rock-salt ClLi was studied in GLLB-SC, where its calculated band gap equals 10.38 eV. When ClLi (Fm-3m) is measured, the band gap is 9.4 eV (NaCl structure).

Within HSE06@PBE, ordered In0.25Ga0.75Se (space group Cm) (+1.5% [100] uniaxial strain) is found to have a calculated smallest direct gap of 1.345 eV.

Within rev-vdW-DF2, O3Pb2Sn (space group P21/m) (-1.2% [100] uniaxial strain) is found to have a lattice constant a of 4.935 Å, a lattice constant b of 3.969 Å, a lattice constant c of 11.93 Å, a density of 8.260 g/cm³, a mean distance to the nearest neighbour of 2.265 Å and a shortest distance from Pb to its first shell of neighbours of 2.331 Å.

Within PBE, GeO3Zr (space group Amm2) (cell parameters taken from GeSnO3) is found to have a mean electron mass of 0.54 electron masses.

CdCs2O6SSe (space group R3m) was studied in GW (G0W0 from PBE), where its calculated band gap equals 5.39 eV.

O3TiY (space group P3m1) was studied in PBE, where its density of states within about 0.2 eV of the Fermi level equals 0.393 states/eV per atom, its spin polarisation near the Fermi level equals 89.21 % and its largest spin moment on one atom equals 0.883 μB. Experiment gives O3TiY (Pnma) an ordered moment of 0.77 μB (powder, for Ti, low temperature, neutron diffraction).

Ag4FCl3 (space group P4/mmm) (-1% biaxial strain in the (110) plane) was studied in GFN1-xTB (tight binding), where its volume equals 20.0 Å³ per atom.

Within PET-MAD-S 1.6 (machine-learned potential), N3PZr (space group Amm2) is found to have a bulk modulus of 178 GPa.